Simulation summary

Q: What does r2SCAN0 give for In₂TeS₄ (#12) (remark: doubtful: it includes the strain energy of another functional's geometry)?
A: The mixing energy relative to In₂Te₅ and In₂S₅ in the C2/m structure is -166.7 meV/atom.